DFT results

r2SCAN run on P on the Sc site at the Σ11 (113)[1-10] symmetric tilt grain boundary in L1_2 Al3Sc, lowest-energy site, one solute atom per 1.11 nm² finished: shortest P-Al distance from the solute = 2.37 Å, shortest P-Sc distance from the solute = 2.69 Å, Bader charge of the P solute = -2.43 e, phosphorus solute atomic volume from Voronoi analysis = 16.8 Å³
r2SCAN run on TaC (space group Fm-3m), dissolved W, rich limits set by the pure elements or spontaneous vacancies, ignoring other compounds (remark: not checked against measurements) finished: equilibrium interstitial diffusion activation energy Q in the Ta-rich limit, measured from its lowest-energy site = 11.10 eV, equilibrium interstitial diffusion activation energy Q in the C-rich limit, measured from its lowest-energy site = 11.73 eV
r2SCAN run on amorphous InGaZnO4 generated with a cooling rate of 270 K/ps, O atom (bonded to 1 In and 3 Ga; to 1 In and 2 Ga without the defect; 2.83 Å from the defect) at an O vacancy holding one H (charge +1; as H on metal; the missing O was bonded to 1 In and 2 Ga; nearest metals Ga at 1.8 Å, Ga at 2.0 Å, In at 2.5 Å, In at 3.2 Å and Zn at 3.2 Å) (remark: not checked against measurements; a learned potential made the glass; includes a lasting rearrangement of the glass; without the cell's charged background, about 0.2 eV higher per unit of positive charge; with the core hole its sign may differ) finished: initial-state ΔBE(O 1s) vs. the O mean in the defect-free film = 0.31 eV, O 1s binding energy shift without final-state effects, relative to the same atom in the absence of the defect = 0.11 eV
rev-vdW-DF2 run on Mg_Mo point defect in suspended monolayer 2H-MoS2 (remark: a lower bound, as the guest's own compounds aren't counted; not checked against measurements) finished: E_f(q = 0), Mo-rich, μ_Mg = μ(hcp Mg) = 3.64 eV, E_f(q = 0), S-rich, μ_Mg = μ(hcp Mg) = 0.96 eV
PBEsol + transition-state theory with r²SCAN vibrations run on the Si vacancy on Ni/Si-terminated δ-Ni2Si(001), ideal cut, lowest-energy termination (remark: the same calculation in r2SCAN missed its lab check on pure metals' adatoms; its lowest form is Si vacancy plus Ni vacancy plus Ni adatom; a lower form of the defect may exist; may not be converged with the cell's size; this ideal face wouldn't be stable in equilibrium) finished: log10 of the defect diffusion coefficient along [010] in cm²/s at 300 °C = -9.1
RPBE//rev-vdW-DF2 run on SiH3CH3 adsorbed on the (010) surface of ScSi with mixed Sc/Si termination (lattice parameters c < a < b) (remark: the same calculation in rev-vdW-DF2 missed its lab check) finished: chemisorption or physisorption energy (negative if bound) = -0.48 eV, reaction energy to form it from the gases CH4, SiH4 and H2 = -0.15 eV
ωB97M-V/C-PCM//B3LYP-D4 run on Ti–O bond cleavage in Ti(OH)2F-OTi(OH)3 (a cluster model of TiO2) by HF together with H3O⁺ in aqueous solution, via initial addition of the incoming ligand to the metal, 1 M etchant as a preformed complex, 3 added explicit waters (remark: this method missed its lab check; the change with temperature is unreliable; the metal has fewer neighbors than in many solids, so may react far more easily than its film; the metal may hold too few waters; ωB97M-V's barriers on metals are below measured ones; forms with a further bridge, which can be much lower, were left out) finished: log10(k_Eyring/s⁻¹) per bond at 80 °C with 1 mol/L pre-associated etchant = 2.5
rev-vdW-DF2 run on Si(100)-(2×1) with the dangling bond of each dimer atom saturated by H, band of the symmetric C-H stretch of CH3 bonded to N (3 modes per cell) at the reacting site after the step Si-H* + Hf(NEtMe)4 → Si-Hf(NEtMe)3* + HNEtMe, simulation cell of 1.2 nm² (remark: the product may have lower forms) finished: ω_harm (intensity-weighted mean) = 2868 cm-1
PBEsol ΔSCF on r²SCAN+rVV10 geometries run on OH-terminated m-ZrO2(-111) (4.5 bridging OH nm⁻²), C atom (bonded to 3 H and C; one of 2 alike) of intact adsorbed iPrOH, θ = 0.75 nm⁻² (remark: not checked against measurements; a bond of the surface opens) finished: core-level C 1s binding-energy shift (relative to C bonded to 3 H and C in gaseous iPrOH) = -0.95 eV
RPBE run on Cl at the coincidence interface of Mo(110) with Ru(0001), one solute atom per 1.05 nm², matched at 15:16 surface cells, rotated by 24.7°, Ru strained by 3% and 0.9% (remark: the same calculation in r2SCAN missed its lab check; an idealized interface, with no sites tried inside the Ru) finished: ΔW_sep per solute atom (Rice-Wang), solute on the Ru fracture surface, negative for embrittlement = -4.33 eV
r²SCAN+rVV10//rev-vdW-DF2 run on CCHCH2CHCCH2CH2CHO adsorbed on Ir(111) (remark: the same calculation in rev-vdW-DF2 missed its lab check) finished: reaction energy to form it from the gases CH4, H2O and H2 = 7.09 eV
PBEsol run on Ni2Ta9S6 (space group P-62m), r2SCAN structure finished: v_F (Fermi-surface average) = 2.05 ×10⁵ m/s